Au2Sr3O6 (space group Pmmm) by a fit to the RPA's screening (on r²SCAN's bands) → screening wavenumber 1.38 Å⁻¹
HgBaSbH (space group P3m1) by a fit to the RPA's screening (on r²SCAN's bands) → screening wavenumber 1.17 Å⁻¹
BaCs4I6 (space group I4/mmm) by a fit to the RPA's screening (on r²SCAN's bands) → screening wavenumber 1.16 Å⁻¹
Zn2SeCl2 (space group I-4m2) by a fit to the RPA's screening (on r²SCAN's bands) → screening wavenumber 1.24 Å⁻¹
ordered NaBr0.8Cl0.2 (space group R-3m) by a fit to the RPA's screening (on r²SCAN's bands) → screening wavenumber 1.18 Å⁻¹
BeCN2 (space group I-4m2) by a fit to the RPA's screening (on r²SCAN's bands) → screening wavenumber 1.41 Å⁻¹
AlNaTe2 (space group Pna21) by a fit to the RPA's screening (on r²SCAN's bands) → screening wavenumber 1.10 Å⁻¹
CdBa2Se3 (space group Pnma) by a fit to the RPA's screening (on r²SCAN's bands) → screening wavenumber 1.20 Å⁻¹
NaSbSe2 (space group Cc) by a fit to the RPA's screening (on r²SCAN's bands) → screening wavenumber 1.12 Å⁻¹
Ba3AsBr3 (space group P2/m) by a fit to the RPA's screening (on r²SCAN's bands) → screening wavenumber 1.15 Å⁻¹
In2GaAlP4 (space group I-4) by a fit to the RPA's screening (on r²SCAN's bands) → screening wavenumber 1.21 Å⁻¹
CsLiBr2 (space group P4/nmm) by a fit to the RPA's screening (on r²SCAN's bands) → screening wavenumber 1.19 Å⁻¹
Zn2GeSe4 (space group P-42m) by a fit to the RPA's screening (on r²SCAN's bands) → screening wavenumber 1.22 Å⁻¹
Rb2SeCl4 (space group P4/mmm) by a fit to the RPA's screening (on r²SCAN's bands) → screening wavenumber 1.21 Å⁻¹
ZnCaPF (space group P4/nmm) by a fit to the RPA's screening (on r²SCAN's bands) → screening wavenumber 1.29 Å⁻¹
CaB2S4 (space group I-4) by a fit to the RPA's screening (on r²SCAN's bands) → screening wavenumber 1.32 Å⁻¹